Relaxed structures from a DFT study of interstitial O near the interface of HfO2 on Si(001)

They can include metastable forms and reference structures, such as a clean host or a free molecule. Learned potentials proposed many of the starting structures, and made any amorphous part.

A periodic cell (H8Hf78O181Si208, charge +1, net moment 1 μB), relaxed in HSE06:
475
Lattice="10.8885 10.8885 0 -10.8885 10.8885 0 -0.3885 -0.5417 31.6355" pbc="T T T"
O 1.299 9.31 0.174
O 1.229 20.116 0.165
O 1.155 14.972 0.28
O 1.664 2.035 0.445
Si 7.554 8.299 0.388
Si -3.306 8.363 0.389
Si 0.145 10.453 0.4
Si -5.569 10.695 0.442
Si 5.323 10.662 0.436
Si 0.038 21.219 0.412
Si 2.389 13.925 0.536
Si -0.33 5.41 0.553
Si 2.366 8.177 0.67
Si -3.442 14.038 0.735
Si -5.042 15.833 0.715
Si 5.762 15.854 0.738
Si -0.027 16.039 0.658
Si 2.349 19.058 0.713
Si 7.356 14.061 0.762
Si 0.982 1.186 1.701
Si -1.584 9.433 1.67
Si 9.224 9.37 1.697
Si 1.221 12.166 1.679
Si 4.023 4.033 1.848
Si -4.366 12.198 1.839
Si 6.488 12.188 1.848
Si -1.714 4.112 1.916
Si 1.151 6.636 1.908
Si 6.663 6.739 1.933
Si -4.27 6.795 1.905
Si -7.031 9.508 1.874
Si 3.891 9.454 1.882
Si -1.6 14.891 1.932
Si 3.924 14.966 1.94
Si 1.117 17.584 1.997
Si -0.262 2.65 3.111
Si -0.27 8.072 3.149
Si -2.887 10.831 3.097
Si 7.97 10.828 3.104
Si -0.175 13.462 3.145
Si 2.586 5.319 3.188
Si -5.673 8.133 3.232
Si 5.247 8.083 3.235
Si -8.398 10.927 3.163
Si 2.521 10.864 3.18
Si -0.299 18.998 3.207
Si -2.945 5.485 3.338
Si -5.672 13.528 3.273
Si 5.172 13.516 3.286
Si -2.847 16.324 3.315
Si 2.557 16.294 3.304
Si 1.163 3.98 4.499
Si -4.252 9.5 4.514
Si 1.126 9.461 4.49
Si 6.627 9.482 4.528
Si -1.55 12.156 4.53
Si 9.293 12.192 4.515
Si 1.163 14.867 4.545
Si 1.11 20.406 4.5
Si 3.871 6.727 4.577
Si -1.536 6.786 4.645
Si -7.037 12.198 4.608
Si 3.838 12.169 4.633
Si -4.266 14.913 4.58
Si 6.561 14.926 4.591
Si 3.873 17.683 4.631
Si -1.527 17.662 4.675
Si 2.495 2.673 5.938
Si -0.153 5.371 5.903
Si 5.245 5.379 5.934
Si 2.493 8.111 5.889
Si 7.956 8.146 5.946
Si -2.929 8.156 5.936
Si -5.625 10.833 5.905
Si -0.21 10.804 5.904
Si 5.261 10.815 5.92
Si 10.659 10.854 5.899
Si -2.889 13.542 5.909
Si 7.955 13.558 5.907
Si -0.15 16.256 5.941
Si 2.476 19.053 5.913
Si 2.496 13.552 5.963
Si 5.222 16.29 5.965
Si -1.544 4.027 7.247
Si 1.135 1.311 7.272
Si 3.872 4.032 7.297
Si 1.175 6.743 7.289
Si -4.278 6.775 7.279
Si 6.6 6.766 7.276
Si -7.004 9.486 7.258
Si -1.564 9.483 7.308
Si 3.879 9.455 7.251
Si 9.321 9.498 7.297
Si -4.271 12.197 7.277
Si 1.135 12.176 7.279
Si 6.605 12.194 7.286
Si -1.537 14.907 7.271
Si 3.864 14.923 7.318
Si 1.177 17.648 7.301
Si -0.201 2.683 8.634
Si -2.893 5.408 8.597
Si -5.657 8.12 8.63
Si -0.2 8.105 8.647
Si 5.229 8.108 8.634
Si -8.362 10.849 8.605
Si 2.529 10.828 8.605
Si -5.636 13.556 8.643
Si -0.195 13.557 8.645
Si -2.9 16.292 8.601
Si -0.205 19.009 8.647
Si 2.533 5.399 8.674
Si -2.923 10.846 8.668
Si 7.963 10.848 8.669
Si 5.248 13.557 8.654
Si 2.529 16.296 8.687
Si -1.549 1.337 10.002
Si 1.156 4.026 10.018
Si -4.249 4.066 9.959
Si -1.555 6.735 10.007
Si -6.974 6.764 10.028
Si 3.909 6.756 10.028
Si -9.698 9.487 9.972
Si -4.311 9.474 10.006
Si 1.188 9.476 9.976
Si 6.575 9.471 10.004
Si -7.024 12.194 9.99
Si -1.552 12.22 10.01
Si 3.862 12.184 9.99
Si 1.157 14.912 10.024
Si -4.256 14.952 9.962
Si -1.56 17.63 10.002
Si -0.15 -0.022 11.324
Si -2.888 2.74 11.334
Si -2.962 8.074 11.341
Si 7.926 8.075 11.343
Si -0.152 10.86 11.327
Si -2.895 13.626 11.337
Si 2.523 2.66 11.377
Si -5.599 5.383 11.363
Si -0.185 5.396 11.392
Si 5.284 5.38 11.368
Si -8.346 8.142 11.354
Si 2.542 8.134 11.358
Si -5.683 10.839 11.366
Si 5.208 10.837 11.367
Si 2.525 13.544 11.378
Si -0.19 16.286 11.388
Si -1.554 9.474 12.573
Si 9.337 9.478 12.568
Si -4.328 12.301 12.613
Si 6.567 12.303 12.608
Si 3.917 4.013 12.706
Si 1.225 6.752 12.713
Si 3.922 14.901 12.699
Si 1.224 17.644 12.705
Si 1.178 1.31 12.776
Si -1.539 4.048 12.781
Si -4.278 6.718 12.787
Si 6.608 6.718 12.788
Si -7.024 9.475 12.777
Si 3.865 9.473 12.776
Si 1.176 12.195 12.776
Si -1.543 14.938 12.779
Si -2.918 10.918 13.793
Si 7.977 10.923 13.791
Si -0.212 8.136 13.943
Si -0.211 19.029 13.939
Si 2.633 5.395 14.082
Si -5.681 8.073 14.125
Si 5.21 8.077 14.127
Si -5.637 13.572 14.119
Si 5.261 13.576 14.111
Si 2.633 16.285 14.07
Si -0.136 2.716 14.153
Si -2.904 5.366 14.19
Si 2.528 10.849 14.18
Si -8.361 10.852 14.183
Si -0.141 13.603 14.15
Si -2.906 16.255 14.19
Si -4.228 9.586 15.14
Si 6.669 9.59 15.137
Si -1.653 1.312 15.281
Si -1.659 12.196 15.28
Si -1.433 6.762 15.396
Si -9.784 9.412 15.412
Si 1.103 9.411 15.412
Si -1.433 17.655 15.391
Si 1.296 4.084 15.507
Si 3.956 12.188 15.537
Si 1.298 14.973 15.493
Si -4.307 4.022 15.58
Si -6.977 6.704 15.609
Si 3.912 6.71 15.614
Si -6.943 12.187 15.555
Si -4.309 14.907 15.578
Si -2.785 8.346 16.421
Si 8.113 8.357 16.423
Si 1.974 7.607 16.632
Si -0.577 10.592 16.552
Si 10.32 10.601 16.556
Si 1.978 18.495 16.628
Si 0.322 5.859 16.703
Si -5.348 10.871 16.741
Si 5.552 10.883 16.731
Si 0.324 16.749 16.689
Si -3.221 13.175 16.751
Si 7.677 13.184 16.751
Si 2.906 2.967 16.889
Si 2.909 13.849 16.865
Si 5.141 5.202 17.09
Si 5.135 16.085 17.096
O -1.727 9.488 17.195
O 9.171 9.497 17.201
O -3.911 7.653 17.324
O 6.987 7.674 17.332
O -4.266 11.998 17.303
O 6.635 12.005 17.298
O 4.03 4.018 17.567
O 4.03 14.893 17.56
H -2.513 2.836 17.943
H -2.524 13.718 17.942
O -0.293 0.422 18.022
H 2.176 8.035 18.033
O -5.889 9.908 17.972
O 5.009 9.922 17.961
O -0.305 11.298 18.018
H 2.186 18.919 18.031
O -0.028 5.412 18.215
O 2.334 13.196 18.245
O -0.037 16.304 18.2
O 2.355 2.345 18.3
O -5.168 5.758 18.521
O 5.739 5.76 18.512
Hf -4.905 7.997 19.026
Hf 5.987 8.029 19.026
Hf -1.674 10.236 19.309
Hf 9.23 10.249 19.316
O -3.165 8.967 19.408
O 7.731 8.993 19.417
Hf 0.995 12.297 19.441
Hf 1.002 1.397 19.464
O 1.691 10.321 19.546
O -6.968 7.914 19.589
O 3.921 7.938 19.561
O -9.205 10.31 19.554
Hf -7.2 10.014 19.722
Hf 3.701 10.042 19.708
O -0.304 2.838 19.807
O -0.315 13.739 19.778
O -2.286 6.142 19.878
O -2.815 11.793 19.895
O 8.099 11.803 19.92
O -6.583 11.98 19.95
Hf -0.771 15.759 19.949
O -2.301 17.053 19.857
Hf -0.745 4.855 19.973
O 4.348 11.987 19.959
O -4.939 13.918 20.061
O 5.999 13.918 20.074
Hf -6.979 14.091 20.18
Hf 3.963 14.09 20.206
O -0.771 8.767 20.311
O -0.768 19.658 20.318
Hf -4.055 15.872 20.433
O 2.472 4.594 20.478
Hf -4.031 4.963 20.481
O 2.515 15.49 20.479
O -5.389 9.77 20.638
O 5.512 9.764 20.623
O -2.39 14.677 20.624
O -2.354 3.783 20.68
O -4.355 7.127 20.741
O 6.529 7.14 20.73
O -0.389 0.391 20.8
O -0.398 11.284 20.773
Hf 6.262 11.828 20.814
Hf -4.66 11.852 20.77
O 4.811 5.1 21.029
O 2.098 12.904 21.039
O 2.076 1.996 21.085
Hf 3.332 6.664 21.106
O 4.844 15.967 21.075
Hf 3.353 17.523 21.141
Hf -2.489 7.846 21.175
Hf -2.496 18.751 21.172
Hf -1.654 2.025 21.406
Hf -1.672 12.919 21.362
Hf -10.032 9.6 21.5
Hf 0.868 9.605 21.468
O 0.358 16.187 21.524
O 0.356 5.271 21.573
O 1.516 7.667 21.551
O 2.962 10.098 21.636
O 1.536 18.556 21.585
O -7.953 10.105 21.652
O -3.219 9.866 21.875
O 7.659 9.901 21.901
O 7.349 12.838 22.242
O -3.564 12.856 22.195
O 4.053 13.799 22.232
O -6.905 13.855 22.236
Hf 1.693 3.829 22.31
O -6.445 7.682 22.334
O 4.439 7.694 22.31
Hf 1.675 14.722 22.261
O -1.733 17.255 22.426
O -3.952 4.935 22.534
O -1.721 6.36 22.45
O -0.217 13.742 22.541
O -3.986 15.851 22.491
O -0.195 2.825 22.607
O -5.644 11.426 22.636
Hf -5.15 9.116 22.734
Hf 5.718 9.143 22.742
O 5.261 11.374 22.656
Hf -7.685 11.787 22.745
Hf 3.224 11.792 22.73
O 3.016 5.534 22.893
O -0.674 8.748 22.858
O 3.052 16.342 22.935
O -0.682 19.634 22.861
Hf 0.183 6.78 22.999
Hf 0.179 17.669 22.993
O -3.445 7.948 23.245
O 7.429 7.974 23.246
Hf 5.03 15.436 23.228
Hf -5.896 15.511 23.164
O -9.828 10.663 23.32
O 1.102 10.68 23.261
O -1.642 11.686 23.394
O 9.233 11.682 23.488
O 2.059 2.277 23.741
Hf -2.24 9.786 23.687
Hf 8.64 9.76 23.733
O 2.053 13.187 23.657
Hf -3.028 16.915 24.021
O 0.91 5.072 24.113
Hf -2.993 6.007 24.063
Hf -4.103 12.395 24.096
Hf 0.23 12.411 24.068
O 0.88 15.955 24.059
Hf 0.222 1.518 24.159
Hf 6.884 12.4 24.184
O 1.653 7.811 24.311
O 1.659 18.639 24.347
O -4.177 10.379 24.362
O 6.726 10.389 24.423
O -5.047 14.133 24.389
O 5.906 14.096 24.418
O 5.772 6.003 24.534
O -7.548 10.638 24.478
O 3.35 10.729 24.514
O -5.077 5.97 24.551
O -5.858 8.599 24.741
O 5 8.626 24.746
O -0.93 17.549 24.844
Hf 2.645 6.13 24.925
O -0.904 6.651 24.865
Hf 2.626 16.899 24.947
O 3.653 4.368 24.963
O 3.728 15.191 25.103
Hf 1.698 9.657 25.245
Hf -9.188 9.6 25.259
O -2.351 15.323 25.266
O -2.242 4.434 25.417
O 0.272 13.783 25.532
O -5.705 12.184 25.575
O 0.197 2.872 25.662
O 8.895 9.646 25.733
O -2.021 9.68 25.694
O 5.288 12.208 25.712
O -3.183 7.103 25.826
O 0.763 11.346 25.775
O -2.913 12.434 25.782
Hf -0.348 15.718 25.777
O -3.19 17.973 25.829
Hf -0.255 4.857 25.861
Hf -6.068 10.26 25.886
Hf 4.823 10.291 25.917
O -10.021 11.363 25.859
O 8.074 12.451 25.884
Hf -5.163 7.266 26.086
Hf 5.727 7.298 26.097
Hf -6.456 13.939 26.126
Hf 4.533 13.928 26.362
O 1.459 5.821 26.542
O -7.185 6.853 26.463
O 3.708 6.893 26.488
Hf -1.427 7.871 26.516
O 1.449 16.563 26.558
Hf -1.429 18.68 26.57
O 0.379 8.805 26.689
O 0.386 19.636 26.715
O -7.771 9.488 26.771
O 3.08 9.545 26.781
Hf -3.029 14.169 26.912
O -4.735 4.078 26.975
O -4.983 14.923 27.027
Hf -2.85 3.27 27.067
O -4.63 9.201 27.052
O 6.247 9.188 27.064
O 2.685 2.789 27.306
Hf -2.829 10.768 27.345
Hf 0.556 12.742 27.339
O 2.626 13.572 27.318
Hf 0.679 1.794 27.446
Hf 8.12 10.757 27.395
O -1.047 14.297 27.378
O -0.93 16.908 27.528
O -0.974 6.142 27.576
O -0.796 3.457 27.757
O -0.944 0.517 27.904
O -1.014 11.424 27.853
O -6.321 11.219 27.975
O 4.577 11.182 27.989
O -4.718 6.7 28.083
Hf 2.416 6.72 28.138
O 6.205 6.726 28.091
O -3.712 12.578 28.094
Hf 2.437 17.55 28.117
O -1.933 8.941 28.197
O 8.986 8.919 28.222
O 7.28 12.592 28.207
O -9.351 11.007 28.511
O 1.481 11.13 28.547
O 3.789 16.129 28.596
O 3.841 5.402 28.659
Hf -0.033 9.76 28.69
Hf 0.009 20.567 28.714
Hf -7.679 9.898 28.798
Hf 3.153 9.96 28.807
O 4.831 13.812 28.812
O -2.981 15.23 28.757
O -2.938 4.426 28.876
Hf -4.996 4.883 28.918
O -9.189 8.422 28.993
O 1.644 8.476 28.978
Hf -0.664 15.538 29.031
Hf -4.899 15.811 28.964
O 1.267 5.252 29.068
O 0.637 13.879 29.062
Hf 2.618 14.475 29.138
Hf 2.887 3.734 29.162
Hf -0.889 4.988 29.169
O -6.503 8.339 29.201
O 4.325 8.371 29.173
Hf -4.525 8.45 29.162
Hf 6.314 8.457 29.188
O -3.899 10.394 29.225
O 6.974 10.389 29.212
O -6.067 13.846 29.24
O 1.331 16.244 29.2
Hf -5.165 12.011 29.335
Hf 5.713 12.026 29.329
O 1.163 2.421 29.444
O -3.496 7.326 30.494
O 7.427 7.312 30.489
O 10.225 10.21 30.524
O -0.647 10.255 30.516
O -6.489 10.821 30.636
O 4.433 10.802 30.636
O -5.556 4.86 30.813
O 2.798 13.307 30.757
H -3.546 13.145 30.91
H 7.211 13.198 30.918
O -5.443 15.909 30.853
O -1.064 16.003 30.907
Si 1.18 2.702 31.047
O -1.238 5.806 30.977
O 2.532 3.573 31.143
H 2.632 7.001 31.129
O -0.158 3.613 31.214
H 2.64 17.845 31.207
O -4.846 9.006 31.599
O 6.025 8.954 31.579

A periodic cell (H8Hf78O181Si208), relaxed in HSE06:
475
Lattice="10.8885 10.8885 0 -10.8885 10.8885 0 -0.3885 -0.5417 31.6355" pbc="T T T"
O 1.301 9.326 0.198
O 1.243 20.106 0.167
O 1.194 4.066 0.328
O 1.17 14.996 0.305
Si 2.583 3.228 0.422
Si 7.578 8.346 0.384
Si -3.282 8.399 0.394
Si 0.152 10.475 0.411
Si -5.563 10.725 0.438
Si 5.341 10.702 0.437
Si 0.074 21.228 0.426
Si 2.403 13.947 0.545
Si 0.01 5.146 0.663
Si 2.377 8.209 0.71
O -8.691 12.582 0.745
Si -5.041 15.847 0.712
Si 5.828 15.847 0.734
Si -0.026 16.051 0.668
Si 2.363 19.051 0.715
Si -3.456 14.046 0.76
Si 7.434 14.054 0.762
Si 9.254 9.388 1.711
Si -1.582 9.478 1.697
Si 1.233 12.186 1.686
Si -9.773 11.939 1.818
Si -1.583 4.007 1.927
Si -4.201 6.785 1.899
Si 6.673 6.769 1.897
Si -7 9.482 1.882
Si 3.912 9.493 1.893
Si -4.38 12.212 1.863
Si 6.525 12.203 1.854
Si -1.598 14.895 1.935
Si 3.969 14.971 1.934
Si 4.006 4.151 1.962
Si 1.136 6.724 1.982
Si 1.13 17.584 2.008
Si 7.997 10.837 3.119
Si -2.896 10.855 3.124
Si -0.172 2.573 3.153
Si -5.63 8.105 3.226
Si -0.279 8.137 3.198
Si 5.265 8.104 3.235
Si 2.537 10.89 3.192
Si -0.17 13.471 3.152
Si -0.294 18.982 3.224
Si 2.581 5.44 3.299
Si -2.843 5.454 3.293
Si -8.374 10.777 3.296
Si -5.705 13.521 3.294
Si 5.208 13.525 3.291
Si -2.865 16.329 3.302
Si 2.583 16.289 3.299
Si 1.189 3.988 4.531
Si -4.243 9.492 4.527
Si 1.14 9.503 4.519
Si 6.65 9.489 4.534
Si -1.547 12.173 4.545
Si 9.346 12.157 4.546
Si 1.181 14.87 4.545
Si 3.902 6.797 4.646
Si -7.04 12.17 4.646
Si 3.865 12.186 4.638
Si -4.287 14.92 4.58
Si 6.626 14.929 4.57
Si 3.905 17.666 4.634
Si 1.114 20.31 4.594
Si -1.516 6.786 4.656
Si -1.536 17.646 4.677
Si -0.137 5.376 5.923
Si -2.918 8.148 5.945
Si 2.502 8.158 5.93
Si -5.608 10.82 5.929
Si -0.203 10.829 5.927
Si 5.28 10.823 5.925
Si 10.678 10.817 5.946
Si 7.996 13.55 5.907
Si -2.9 13.554 5.911
Si -0.143 16.25 5.941
Si 2.508 2.671 5.967
Si 5.256 5.394 5.962
Si 7.968 8.143 5.956
Si 2.514 13.557 5.968
Si 5.267 16.277 5.955
Si 2.506 18.99 5.964
Si 1.146 1.304 7.295
Si -1.528 4.028 7.261
Si 3.887 4.033 7.316
Si -4.265 6.772 7.289
Si 1.191 6.751 7.303
Si 6.617 6.771 7.297
Si -6.992 9.472 7.278
Si -1.552 9.483 7.313
Si 3.897 9.484 7.279
Si 9.329 9.477 7.328
Si -4.259 12.194 7.29
Si 1.149 12.193 7.293
Si 6.631 12.196 7.287
Si -1.536 14.909 7.274
Si 3.893 14.921 7.315
Si 1.187 17.61 7.333
Si -0.191 2.68 8.648
Si -2.882 5.406 8.608
Si -5.644 8.111 8.645
Si 5.239 8.115 8.647
Si -8.349 10.841 8.62
Si 2.539 10.845 8.624
Si -2.886 16.295 8.615
Si 2.544 5.401 8.687
Si -0.19 8.108 8.657
Si -2.909 10.842 8.677
Si 7.973 10.843 8.682
Si -5.623 13.553 8.656
Si -0.19 13.563 8.652
Si 5.267 13.553 8.657
Si 2.55 16.271 8.703
Si -0.19 18.991 8.667
Si -1.541 1.333 10.012
Si 1.166 4.026 10.028
Si -4.24 4.064 9.967
Si -1.545 6.736 10.014
Si -6.965 6.756 10.038
Si 3.92 6.758 10.037
Si -9.689 9.48 9.984
Si -4.299 9.471 10.015
Si 1.199 9.48 9.982
Si 6.584 9.472 10.019
Si -7.013 12.19 10
Si -1.539 12.218 10.015
Si 3.876 12.192 10.003
Si 1.167 14.902 10.039
Si -4.243 14.951 9.97
Si -1.548 17.622 10.021
Si -0.143 -0.027 11.331
Si -2.883 2.736 11.34
Si -2.952 8.071 11.35
Si -0.142 10.859 11.334
Si -2.883 13.623 11.341
Si 2.532 2.657 11.383
Si -5.591 5.378 11.373
Si -0.178 5.394 11.398
Si 5.294 5.379 11.372
Si -8.337 8.134 11.362
Si 2.549 8.135 11.362
Si 7.934 8.072 11.353
Si -5.672 10.835 11.373
Si 5.214 10.837 11.377
Si 2.533 13.54 11.393
Si -0.177 16.28 11.401
Si -1.545 9.473 12.577
Si 9.343 9.475 12.576
Si -4.318 12.3 12.614
Si 6.571 12.302 12.615
Si 3.926 4.012 12.707
Si 1.231 6.753 12.714
Si 3.927 14.901 12.71
Si 1.232 17.641 12.714
Si 1.184 1.306 12.779
Si -1.534 4.046 12.783
Si -4.271 6.714 12.793
Si 6.615 6.714 12.794
Si -7.016 9.471 12.779
Si 3.87 9.471 12.781
Si 1.184 12.19 12.786
Si -1.535 14.932 12.785
Si -2.91 10.917 13.794
Si 7.978 10.919 13.794
Si -0.206 8.134 13.946
Si -0.206 19.023 13.944
Si 2.637 5.394 14.077
Si -5.675 8.072 14.127
Si 5.213 8.072 14.129
Si -5.626 13.571 14.116
Si 5.263 13.572 14.119
Si 2.637 16.284 14.079
Si -0.135 2.711 14.152
Si -2.899 5.361 14.193
Si -8.355 10.846 14.181
Si 2.534 10.843 14.187
Si -0.135 13.6 14.155
Si -2.899 16.249 14.194
Si -4.22 9.584 15.138
Si 6.668 9.585 15.138
Si -1.654 1.308 15.281
Si -1.655 12.195 15.281
Si -1.431 6.761 15.395
Si -9.779 9.408 15.413
Si 1.109 9.407 15.416
Si -1.43 17.65 15.395
Si 1.298 4.082 15.495
Si -6.934 12.184 15.541
Si 3.955 12.185 15.543
Si 1.298 14.971 15.498
Si -4.304 4.019 15.583
Si -6.973 6.706 15.612
Si 3.914 6.705 15.61
Si -4.305 14.905 15.582
Si -2.782 8.344 16.423
Si 8.107 8.345 16.422
Si 10.318 10.592 16.549
Si 1.978 7.6 16.631
Si -0.571 10.592 16.55
Si 1.978 18.492 16.631
Si 0.324 5.854 16.695
Si -5.344 10.872 16.733
Si 5.547 10.874 16.733
Si 0.325 16.745 16.699
Si -3.215 13.174 16.753
Si 7.676 13.176 16.754
Si 2.904 2.958 16.866
Si 2.905 13.848 16.868
Si 5.134 5.196 17.089
Si 5.134 16.086 17.091
O -1.72 9.485 17.189
O 9.169 9.485 17.189
O -3.911 7.655 17.322
O 6.979 7.657 17.322
O -4.259 11.995 17.294
O 6.631 11.997 17.294
O 4.024 4.009 17.542
O 4.024 14.899 17.543
H -2.515 2.829 17.944
H -2.516 13.716 17.943
O -0.302 0.413 18.011
H 2.184 8.023 18.033
O -5.89 9.905 17.954
O 4.999 9.908 17.954
O -0.302 11.303 18.01
H 2.184 18.918 18.032
O 2.333 2.313 18.249
O -0.036 5.41 18.202
O -0.033 16.302 18.207
O 2.334 13.203 18.251
O -5.17 5.757 18.513
O 5.719 5.757 18.51
Hf -4.912 8.007 19.026
Hf 5.976 8.008 19.025
Hf -1.668 10.24 19.303
Hf 9.222 10.241 19.305
Hf 0.995 1.406 19.448
O -3.17 8.982 19.4
O 7.72 8.983 19.401
Hf 0.995 12.295 19.449
O -9.208 10.312 19.537
O 1.682 10.313 19.535
O -6.975 7.914 19.573
O 3.914 7.917 19.567
Hf -7.202 10.021 19.708
Hf 3.687 10.024 19.707
O -0.318 2.844 19.775
O -0.315 13.735 19.778
O -2.308 6.151 19.852
O -2.807 11.795 19.889
O 8.083 11.796 19.888
O -6.556 11.973 19.936
O 4.335 11.973 19.94
O -2.305 17.04 19.855
Hf -0.773 4.862 19.957
O -4.914 13.914 20.049
Hf -0.769 15.754 19.963
O 5.975 13.915 20.054
Hf -6.945 14.079 20.212
Hf 3.945 14.079 20.22
O -0.777 8.762 20.299
O -0.778 19.652 20.307
O 2.492 4.585 20.475
Hf -4.052 4.965 20.458
O 2.493 15.474 20.486
Hf -4.051 15.853 20.454
O -5.39 9.753 20.619
O 5.498 9.752 20.618
O -2.378 3.784 20.654
O -4.367 7.129 20.73
O 6.522 7.128 20.727
O -2.377 14.672 20.651
O -0.399 0.391 20.769
O -0.399 11.279 20.767
Hf -4.643 11.812 20.781
Hf 6.248 11.808 20.785
O 2.091 2 21.049
O 4.822 5.079 21.055
Hf 3.344 6.644 21.129
O 2.093 12.889 21.051
O 4.823 15.966 21.06
Hf 3.348 17.53 21.138
Hf -2.504 7.86 21.164
Hf -2.507 18.749 21.165
Hf -1.673 2.019 21.378
Hf -1.672 12.908 21.377
O 0.349 5.296 21.53
Hf -10.027 9.601 21.473
Hf 0.86 9.599 21.469
O 0.352 16.185 21.539
O 1.525 7.666 21.564
O -7.938 10.094 21.629
O 2.948 10.094 21.628
O 1.529 18.556 21.574
O -3.246 9.897 21.877
O 7.64 9.905 21.879
O -3.568 12.838 22.198
O 7.322 12.836 22.202
O -6.852 13.801 22.236
O 4.038 13.799 22.244
Hf 1.668 3.836 22.274
O -6.456 7.696 22.325
O 4.43 7.696 22.319
Hf 1.67 14.724 22.283
O -1.741 6.372 22.419
O -1.734 17.267 22.419
O -0.215 2.844 22.546
O -3.98 4.95 22.507
O -0.215 13.733 22.549
O -3.977 15.831 22.502
O -5.646 11.379 22.645
O 5.242 11.378 22.646
Hf 5.713 9.138 22.75
Hf -7.694 11.777 22.741
Hf 3.196 11.775 22.74
O -0.686 8.758 22.84
Hf -5.173 9.137 22.75
O 3.036 5.475 22.915
O 3.047 16.36 22.931
O -0.678 19.653 22.855
Hf 0.168 6.791 22.987
Hf 0.174 17.683 22.996
O -3.459 7.978 23.237
O 7.431 7.981 23.23
Hf 5.016 15.449 23.226
Hf -5.879 15.458 23.215
O -9.792 10.682 23.253
O 1.088 10.676 23.256
O -1.642 11.672 23.388
O 9.249 11.674 23.395
O 2.045 2.291 23.67
Hf -2.252 9.774 23.706
Hf 8.633 9.778 23.711
O 2.043 13.172 23.671
Hf -3.034 6.03 24.023
Hf -3.028 16.916 24.016
Hf 0.219 1.512 24.083
O 0.876 5.079 24.054
Hf -4.096 12.389 24.11
Hf 0.217 12.399 24.085
Hf 6.789 12.398 24.116
O 0.886 15.967 24.061
O 1.636 7.775 24.33
O 1.65 18.656 24.344
O -4.178 10.375 24.399
O 6.706 10.382 24.407
O -4.987 14.124 24.416
O 5.931 14.139 24.422
O -5.131 6.013 24.52
O 5.77 6.02 24.5
O -7.572 10.674 24.502
O 3.314 10.666 24.497
O 5.001 8.626 24.748
O -0.939 6.682 24.837
O -5.892 8.618 24.757
O -0.928 17.57 24.841
Hf 2.621 6.046 24.935
Hf 2.631 16.927 24.95
O 3.692 4.324 25.062
O 3.677 15.181 25.084
O -2.321 4.446 25.238
O -2.31 15.329 25.218
Hf -9.22 9.614 25.269
Hf 1.668 9.617 25.261
O 0.251 2.892 25.534
O 0.272 13.781 25.536
O -5.687 12.206 25.635
O 5.162 12.224 25.626
O -2.004 9.643 25.7
O 8.879 9.645 25.706
Hf -0.345 4.842 25.77
O -3.211 7.075 25.839
O -10.144 11.327 25.787
O 0.739 11.324 25.789
O -2.869 12.437 25.761
O 8.004 12.433 25.779
Hf -0.34 15.73 25.772
O -3.202 17.97 25.825
Hf -6.108 10.282 25.912
Hf 4.785 10.287 25.91
Hf -5.183 7.279 26.101
Hf 5.713 7.281 26.082
Hf -6.408 13.938 26.322
O 3.683 6.905 26.448
Hf 4.43 13.925 26.37
O 1.446 5.716 26.544
O -7.201 6.868 26.488
Hf -1.452 7.805 26.567
O 1.441 16.595 26.554
Hf -1.447 18.693 26.571
O 0.372 8.742 26.737
O 0.365 19.646 26.733
O -7.833 9.522 26.793
O 3.054 9.535 26.795
Hf -3.038 3.312 26.889
O -4.905 4.195 26.913
Hf -3.024 14.2 26.872
O -4.859 15.128 26.862
O -4.648 9.21 27.054
O 6.24 9.215 27.05
O 2.574 2.721 27.247
Hf 0.536 1.86 27.349
Hf -2.847 10.779 27.314
Hf 8.051 10.772 27.324
O 2.559 13.613 27.334
O -1.058 3.425 27.38
Hf 0.524 12.752 27.354
O -1.051 14.321 27.365
O -0.965 6.029 27.507
O -0.96 16.917 27.518
O -1.03 0.534 27.874
O -1.041 11.428 27.862
O -6.371 11.209 27.958
O 4.53 11.217 27.963
O -3.743 12.608 28.03
O -4.747 6.751 28.118
Hf 2.404 6.775 28.1
O 6.163 6.759 28.094
O 7.148 12.601 28.052
Hf 2.387 17.589 28.129
O -1.959 8.945 28.207
O 8.938 8.939 28.211
O 1.456 11.153 28.55
O 3.755 5.38 28.621
O -9.428 11.145 28.563
Hf -0.051 9.766 28.691
O -6.093 13.882 28.651
O -3.014 15.231 28.747
O 3.721 16.193 28.673
Hf -0.048 20.646 28.707
O -3.029 4.349 28.753
Hf -7.754 9.962 28.825
Hf 3.134 9.985 28.828
O 4.773 13.849 28.783
Hf -4.996 4.901 28.897
Hf -4.977 15.798 28.866
Hf 2.595 3.727 29.016
Hf -0.704 4.676 29.018
O -9.23 8.492 29
O 1.651 8.525 29.015
Hf -0.732 15.553 29.03
O 0.637 3.045 29.055
O 1.271 5.453 29.148
O 0.586 13.9 29.084
O -6.519 8.443 29.234
O 4.342 8.422 29.184
Hf -4.538 8.502 29.177
Hf 6.332 8.492 29.171
O 6.951 10.441 29.195
O -3.95 10.466 29.184
Hf 2.562 14.525 29.154
O 1.257 16.283 29.191
Hf -5.23 12.085 29.26
Hf 5.678 12.066 29.287
O -3.423 7.39 30.503
O 7.437 7.351 30.488
O 10.218 10.217 30.549
O -0.652 10.256 30.528
O 4.429 10.842 30.646
O -6.451 10.883 30.648
O -7.895 13.642 30.67
O -5.508 4.845 30.813
O 2.785 13.336 30.754
O -5.481 15.714 30.784
O -1.045 5.097 30.92
H -3.627 13.158 30.919
H 7.255 13.175 30.918
O -1.083 16.007 30.927
H 2.642 7.002 31.187
H 2.646 17.831 31.21
O -4.835 9.029 31.607
O 6.046 8.997 31.589
